Calculated properties

[r2SCAN+U shifted to the HSE06 gap] V4MnO12 (P1, #1): optical absorption edge at 1 μm⁻¹ (direct transitions only) = 3.06 eV, computed excess of the optical onset over the energy gap = 0.07 eV, optical absorption edge at 10 μm⁻¹ (direct transitions only) = 3.54 eV, direct optical absorption coefficient α at λ = 589 nm = 0.00 per μm, η_max of an ideal 0.5 μm thick solar cell (direct transitions only) = 3.8 %
[r2SCAN] SnInLa2 (Imma, #74): ΔEf = -0.76 eV/atom
[r2SCAN+rVV10 shifted to the HSE06 gap] InP: direct optical absorption coefficient α at λ = 589 nm = 4.8 per μm, η_max of an ideal 0.5 μm thick solar cell (direct transitions only) = 30.6 %
[r2SCAN] AlRuCoV (F-43m, #216): volume = 12.6 Å^3/atom